First-principles data

Q: What does ωB97M-V/C-PCM//B3LYP-D4 give for the aqueous cleavage of the Si-O bond of Si(OH)3-OPO(OH)2 (a cluster model of phosphosilicate glass) by HO2⁻ (keeping its O-O bond) (3 further explicit waters, etchant at 1 mol/L, associative path) (remark: this method missed its lab check)?
A: The effective activation Gibbs energy at 25 °C (maximum rise above the lowest preceding minimum, reactants included) is 69.8 kJ/mol and the log₁₀(k<sub>TST</sub>/s⁻¹) per bond (25 °C, [etchant] = 1 M) is 0.6.

Q: What does RPBE//rev-vdW-DF2 give for Ti(CH<sub>3</sub>)Cl<sub>2</sub>(ads) → Ti(CH<sub>3</sub>)Cl(ads) + Cl(ads) on Ti<sub>5</sub>Si<sub>3</sub>(0001) with mixed Si/Ti termination (remark: the program warned about an electronic state)?
A: The transition-state energy relative to the adsorbed reactant is 0.44 eV.

Task: estimate the r²SCAN result for an In atom (bonded to 5 O; 3.44 Å from the defect) at an O vacancy with one H 3.5 Å away (charge -1; as H on metal; the missing O was bonded to 2 In and 1 Ga; the metals nearest to the vacant site are In at 1.7 Å, In at 1.8 Å, In at 2.1 Å, In at 3.0 Å and In at 3.6 Å) in amorphous 4:1:1 indium-gallium-zinc oxide (remark: such values missed their lab check, which had only other elements; a learned potential made the glass; it may ionize in a larger cell; metals trap two of the electrons, and in HSE06 such forms are almost never as stable as charge +1).
Answer: C_Q (e²qQ/h) of ¹¹⁵In 271 MHz and asymmetry parameter of the nuclear quadrupole interaction 0.85

Q: What does optB88-vdW//rev-vdW-DF2 give for H<sub>2</sub>O(ads) → OH(ads) + H(ads) on Ru(0001) with 1.3 nm⁻² of preadsorbed 2,4-dimethylpentadienyl (1.59 nm² cell, dmpd: 2,4-dimethylpentadienyl) (remark: the same calculation in rev-vdW-DF2 missed its lab check on clean surfaces' barriers; any barrier to entering the layer is left out)?
A: The transition-state level on the energy profile, with the gas-phase reactant as zero is 0.17 eV.

Q: What does PBEsol ΔSCF on r²SCAN+rVV10 geometries give for an N atom (in C12H29N3Ta; bonded to 2 C and Ta; one of 2 alike) of the adsorbed product of the step O-H* + Ta(NtBu)(NEt2)3 → O-Ta(NtBu)(NEt2)2* + HNEt2 on hexagonal La<sub>2</sub>O<sub>3</sub>(0001) hydroxylated to 10.0 OH groups/nm² (adsorbed at an areal density of 0.83/nm²) (remark: not checked against measurements; one of several forms of this termination; the surface is metastable, as it has a lower form; the product may have lower forms; a little less sure, as it converged slowly)?
A: The N 1s XPS binding-energy shift relative to the N with 2 C neighbours and one Ta neighbour in gas-phase Ta(NtBu)(NEt2)3 is -1.59 eV.

Task: estimate the r²SCAN ΔSCF on r²SCAN+rVV10 geometries result for an N atom (in H3N2; bonded to H and N, and to 2 Zn of the surface) of the adsorbed product of the step OH* + N2H4 → NHNH2* + H2O on hydroxylated wurtzite ZnO(0001), with 5.6 bridging OH per nm² (coverage 0.92 per nm²) (remark: not checked against measurements; the slab has an unscreened polarization field; the product may have lower forms).
Answer: N 1s CLS vs. the N site with 2 H and one N as bonded neighbors in gas-phase N<sub>2</sub>H<sub>4</sub> -3.85 eV, ΔBE_initial-state(N 1s) vs. N bonded to 2 H and N in N<sub>2</sub>H<sub>4</sub>(g) -1.05 eV and core-hole screening contribution to the N 1s binding energy shift with respect to N bound to 2 H and another N in gaseous N<sub>2</sub>H<sub>4</sub> -2.80 eV

Q: What does PBEsol on r²SCAN+rVV10 geometries give for a short-circuited Co(0001)/wurtzite Al<sub>0.67</sub>Sc<sub>0.33</sub>N(0001)/Co(0001) capacitor (ordered-alloy slab of 8 cation planes, minority cations forming zigzag chains, hcp Co strained to be commensurate with the slab, abrupt single-domain approximation) (remark: not checked against measurements; an electrode reconstructed)?
A: The through-thickness electric field in the film (positive along P, negative against it) is 0.4 MV/cm.

Q: What does r²SCAN give for a vacancy of O next to interstitial H in cubic Sc2O3 (space group Ia-3) (charge +1) (remark: such values missed their lab check; the H fills the vacancy)?
A: The O 1s binding-energy shift from the defect-free crystal in the initial-state approximation (average of 2 atoms 4.2 Å from the defect center) is 0.36 eV.

Q: What does GGA-PBEsol give for the band of the bend of PH bonded to two In and P (the lower in wavenumber of 2 such; 4 modes per cell) on InP(100)-(2×2), ending in P dimers with one H each (cell area 1.4 nm²) (remark: not checked against measurements)?
A: The infrared band strength per cell for out-of-plane polarisation is 0.0 km/mol.

Task: estimate the r²SCAN result for vacancy-mediated migration of Si in hexagonal ZrB<sub>2</sub> (space group P6/mmm) (substitutional on the Zr site, paired with a Zr vacancy, chemical potentials limited by the elemental phases or spontaneous vacancy formation, competing compounds neglected) (remark: this method missed its lab check; may not be converged with the cell's size; diffusion in real samples may be far faster).
Answer: activation energy of diffusion with equilibrium vacancies, Zr-rich 8.55 eV and activation energy of diffusion with equilibrium vacancies, B-rich 5.35 eV

Q: What does r²SCAN give for an O atom (bonded to 3 Ga; 2.73 Å from the defect) at an O vacancy with one H 4.1 Å away (charge +1; as H on metal; the missing O was bonded to 3 Ga; the metals nearest to the vacant site are Ga at 2.2 Å, Ga at 2.6 Å, Ga at 2.9 Å, Ga at 3.1 Å and Ga at 3.1 Å) in amorphous In-Ga oxide (In:Ga = 1:5) (remark: not checked against measurements; a learned potential made the glass; without the cell's charged background, about 0.2 eV higher per unit of positive charge; with the core hole its sign may differ)?
A: The O 1s binding energy shift in the initial-state approximation, relative to the O mean in the pristine film is 0.69 eV and the initial-state contribution to the O 1s binding energy shift, referenced to the same atom with no defect present is 0.10 eV.

Task: estimate the HSE06 ΔSCF result for a Hf atom (bonded to 5 O at 1.98 to 2.48 Å; 1.9 Å from the defect's centre; 0.8 Å into the amorphous SiO2 from the SiO2/Hf0.5Zr0.5O2 interface nearest the channel's lower face) at an O vacancy (charge 0; 0.1 Å into the amorphous SiO2 from the SiO2/Hf0.5Zr0.5O2 interface nearest the channel's lower face) in a stack of Hf<sub>0.5</sub>Zr<sub>0.5</sub>O<sub>2</sub>/SiO<sub>2</sub> gate stack on Si(001) (remark: atoms' shifts narrowly missed their lab check; one small model of the interface; without the defect, a final state kept from drawing electrons into an empty level; a final state kept from drawing electrons into an empty level; the frozen core made Hf's shifts 21% too large in test molecules).
Answer: change in the same atom's Hf 4f binding energy on introducing the defect -1.25 eV

Q: What does B3LYP-D4/C-PCM give for the intermediate in the aqueous cleavage of the Zr-O bond of Zr(OH)F2-OZr(OH)3 (a cluster model of ZrO2) by HCl (3 further explicit waters, etchant at 1 mol/L, its parts already together, a path on which the metal first binds the new group; at this point: with the bond whole and a new group other than water on the metal)?
A: The r(Zr–O_leaving) is 2.160 Å, the interatomic distance between Zr and Cl in the new bond is 2.556 Å and the angle between the newly bound group and the leaving group at the reaction center is 88 degrees.

Q: What does harmonic transition-state theory on optB88-vdW//rev-vdW-DF2 give for MoNBr* + H* → MoN* + HBr* on the Mo/N-terminated β-Mo<sub>2</sub>N(001) surface (remark: the same calculation in rev-vdW-DF2 missed its lab check on barriers; the path's real top is probably higher; only an estimate, as no saddle converged)?
A: The log10 of the forward rate constant in site⁻¹ s⁻¹ at 200 °C and unit coverages is -14.1, the log10 of the forward rate constant in site⁻¹ s⁻¹ at 300 °C and unit coverages is -9.2 and the log10 of the forward rate constant in site⁻¹ s⁻¹ at 400 °C and unit coverages is -5.7.

Q: What does HSE06 ΔSCF on r²SCAN+rVV10 geometries give for an O atom (in CH3O3S; bonded to S; one of 2 alike) of reacted MeSO3H (split into CH3O3S (on Si) and H (on O)) on surface of dried amorphous SiO<sub>2</sub>, with exposed Si atoms under strain and 1.4 free OH per square nanometre (adsorbed at an areal density of 0.69/nm²) (remark: not checked against measurements; one small patch, and a learned potential made the glass; the surface is metastable, as it has a lower form; other products may be lower)?
A: The shift in oxygen 1s binding energy from that of oxygen bonded to sulfur in methanesulfonic acid vapor is -0.13 eV.

Q: What does RPBE on rescaled r²SCAN geometries give for a free-standing 0.44 nm thick (0001) film of NbSi2 (space group P6222) (2 atomic layers, 300 K, current along [10-10]) (remark: not checked against measurements)?
A: The electrical conductivity normalized to the bulk value for the same constant relaxation time is 2.83.

Q: What does rev-vdW-DF2 give for the reaction Hf(N(CH3)2)3Cp(g) + SiH3CH3(g) → HfSi(s) + 9/2 C2H4(g) + 3 HCN(g) + 4 H2(g) (remark: this method missed its lab check, putting depositions too far uphill)?
A: The ΔE<sub>el</sub> for the reaction is 9.06 eV, the reaction free energy ΔG(T = 200 °C, p<sub>i</sub> = 1 bar for each gas) is 1.52 eV, the reaction free energy ΔG(T = 300 °C, p<sub>i</sub> = 1 bar for each gas) is 0.17 eV and the reaction free energy ΔG(T = 400 °C, p<sub>i</sub> = 1 bar for each gas) is -1.18 eV.

Task: estimate the r²SCAN result for an extra O atom in amorphous Ru50Zr50 (in one cell, at the most stable site, with nearby atoms Zr 2.08, Zr 2.08, Zr 2.15, Zr 2.40, Zr 2.47 Å away) (remark: a learned potential made the glass).
Answer: lowest of the three O vibrational frequencies with host atoms fixed 215 cm-1, partial-Hessian vibrational frequency (only the O atom displaced, middle of three modes) 457 cm-1 and highest of the three local vibrational mode (LVM) frequencies of O in the frozen host 526 cm-1

Task: estimate the HSE06 (relaxed in HSE06) result for an O vacancy in amorphous Sn-Zn oxide (Sn:Zn = 2:1) (12 sampled sites that can trap electrons, Fermi level at the conduction band minimum) (remark: a learned potential made the glass; not checked against measurements).
Answer: share of sites most stable in charge state +2 83 % and share of sites most stable in charge state 0 17 %

Q: What does DD-r²SCAN give for a defect pair of a Cd-on-Ga substitution and a N-site vacancy in wurtzite GaN (space group P6<sub>3</sub>mc) (most stable geometry for each charge state) (remark: not checked against measurements)?
A: The Ω<sub>rel</sub> at q = 0 is 2.8 Å3, the biaxial strain coefficient of the formation energy, (001) plane, tensile strain positive, charge state q = 0 is -36 meV/%, the lowest slope of formation energy vs. tensile strain among defect orientations, uniaxial stress along [100], charge 0 is -31 meV/% and the dE_f/dε for uniaxial stress ∥ [100] (ε > 0 in tension, q = 0, max. over orientations) is -2 meV/%.

Q: What does ωB97M-V//r²SCAN+rVV10 give for the reaction Al(OiPr)3* → Al(OiPr)3(g) at the added Al atom (originally bonded to 5 F) on α-AlF3(01-12) with one added AlF3 unit (1.92 nm² cell) (remark: not checked against measurements)?
A: The energy change on desorption of the etch product is 4.94 eV.

Q: What does r²SCAN ΔSCF on r²SCAN+rVV10 geometries give for an O atom (bonded to H and O, and to Hf of the surface; donating an H bond to F, donating an H bond to O; one of 2 alike) of intact adsorbed H2O2 on monoclinic HfO<sub>2</sub> with a fluorinated (001) face carrying bridging fluorine at an areal density of 7.6 nm⁻² (adsorbed at an areal density of 0.95/nm²) (remark: not checked against measurements; one of several forms of this termination; the surface is metastable, as it has a lower form; less sure, as electrons probably drifted into a level that the hole pulls down)?
A: The shift in oxygen 1s binding energy from that of oxygen bonded to hydrogen and oxygen in H<sub>2</sub>O<sub>2</sub> vapor is -0.52 eV and the ΔE<sub>FS</sub>(O 1s) relative to O bonded to H and O in gas-phase H<sub>2</sub>O<sub>2</sub> is -2.24 eV.

Task: estimate the HSE06 ΔSCF on r²SCAN+rVV10 geometries result for a surface Ti atom (bonded to 5 O, and to C of the adsorbate; 0.7 Å below the adsorbate-free surface's top heavy atom) beside intact adsorbed AlMe3 on pristine anatase TiO<sub>2</sub>(101) (adsorbed at an areal density of 0.86/nm²) (remark: its lab check passed, but had no case like this; less sure, as electrons probably drifted into a level that the hole pulls down; less sure for a transition metal in a compound).
Answer: Ti 2p3/2 core-level shift with respect to the substrate line -0.17 eV

Q: What does r²SCAN+rVV10 give for monoclinic HfO<sub>2</sub> (P21/c) alloyed with Y and Ta at 6.25% and 6.25% of the metal sites, respectively (+2% biaxial strain relative to the polar phase's (001) plane, lowest-energy orientation for this phase, one Hf<sub>28</sub>Y<sub>2</sub>Ta<sub>2</sub>O<sub>64</sub> SQS cell)?
A: The average bond length l<sub>av</sub> of Ta is 2.039 Å.

Task: estimate the HSE result for near-interface C interstitial in the nitrided SiO<sub>2</sub>/4H-SiC(11-20) stack (interface 2, site 7.3 Å inside 4H-SiC, bonding (1C, 2Si) at +2 and (1C, 3Si) at -2) (remark: one site in one model; this method missed its lab check; includes rebonding).
Answer: vertical charge transition level (charge 0 to -1) above the valence-band maximum of 4H-SiC 3.15 eV, Franck-Condon shift in the final state of the 0 → -1 charge transition 0.55 eV, vertical charge transition level (charge -1 to 0) above the valence-band maximum of 4H-SiC 1.39 eV, Franck-Condon shift in the final state of the -1 → 0 charge transition 1.21 eV and mass-weighted displacement ΔQ between charge states 0 and -1 13.8 amu^½ Å

Task: estimate the r²SCAN ΔSCF on HSE06 geometries result for an O atom (bonded to 1 Si at 1.60 Å and 1 Ga at 1.80 Å with an angle of 119°; 5.8 Å from the defect's centre; 1.1 Å into the amorphous SiO2 from the interface at the Ga face (0001) of GaN) at an O vacancy with added H (charge +1; 0.9 Å into the amorphous SiO2 from the interface at the Ga face (0001) of GaN) in a stack of SiO<sub>2</sub> on polar-face GaN (remark: atoms' shifts narrowly missed their lab check; one small model of the interface).
Answer: change in the same atom's O 1s binding energy on introducing the defect 0.29 eV

Task: estimate the rev-vdW-DF2 result for a 5-atom Fe cluster on monolayer h-BN (lowest form found, unreacted with the surface) (remark: the same calculation in r2SCAN+rVV10 missed its lab check).
Answer: binding energy per atom relative to isolated adatoms (positive = bound) 2.30 eV, reaction energy for cluster(N) → cluster(N−1) + isolated adatom, all adsorbed 3.53 eV, formation energy per atom with respect to bulk metal 2.44 eV, E<sub>b</sub>/n relative to isolated gas-phase atoms (positive = bound) 2.59 eV and E_3 + E_2 − E<sub>N</sub> (adsorbed clusters, N the total number of atoms) 3.85 eV

Q: What does r²SCAN-D4//ωB97X-D3(BJ) give for the gas-phase ligand-exchange reaction WOCl<sub>4</sub> + In(CH<sub>3</sub>)<sub>3</sub> → WO(CH<sub>3</sub>)Cl<sub>3</sub> + In(CH<sub>3</sub>)<sub>2</sub>Cl (remark: not checked against measurements)?
A: The 298 K reaction enthalpy is -57.4 kJ/mol.

Q: What does HSE give for a defect pair of a N-on-O substitution and an O-site vacancy in C-type Y<sub>2</sub>O<sub>3</sub> (q = 0, S = 1/2, approximately C1 symmetry)?
A: The total net spin on nitrogen atoms is 0.03 electrons, the total net spin on oxygen atoms is 0.23 electrons and the total net spin on yttrium atoms is 0.73 electrons.

Task: estimate the r²SCAN result for a periodically ordered alloy containing 1 Ta_Ti per 8 Ti lattice sites in TiN (space group Fm-3m) (neutral Ti7TaN8 cell of symmetry Fm-3m).
Answer: average lattice constant a (per host unit cell) 4.256 Å

Q: What does HSE06+D3(BJ) give for an extra hydrogen atom in an interstitial position near the boundary between HfO<sub>2</sub> (amorphous) and WSe<sub>2</sub> (monolayer) (within amorphous HfO<sub>2</sub>, 5.3 Å off interface 1, attached to 1 O in charge state q = +1, to 3 Hf in charge state q = -1) (remark: one site in one model; one charge is only metastable; this method missed its lab check)?
A: The Fermi level at the 0/-1 charge-state crossover, relative to the monolayer WSe<sub>2</sub> VBM is -0.25 eV, the ε(0/-1) below the CBM of monolayer WSe<sub>2</sub> is 2.00 eV, the E<sub>t</sub> − E<sub>v</sub> (0/-1), a-HfO<sub>2</sub> is 2.09 eV and the CTL (0/-1) depth below the a-HfO<sub>2</sub> CBM is 3.46 eV.

Task: estimate the r²SCAN on r²SCAN+rVV10 geometries result for an unsupported (100) nanosheet comprising 6 cationic layers of orthorhombic Pca21-Hf<sub>0.5</sub>Zr<sub>0.5</sub>O<sub>2</sub> (polar c axis, alternate Hf and Zr layers, 1 × 2 in-plane cell, bare surfaces, 2 Sc-for-Hf substitution and 1 O vacancy per 51 Å² cell, dopants in the next-to-outermost cation plane at the face that had the lower vacuum level before doping) (remark: not checked against measurements; the doped film is only metastable).
Answer: Sc incorporation energy from bixbyite Sc<sub>2</sub>O<sub>3</sub> with monoclinic HfO<sub>2</sub> formed 0.500 eV per Sc and change in vacuum level difference upon doping (initially higher-E<sub>vac</sub> face minus initially lower-E<sub>vac</sub> face) 0.21 eV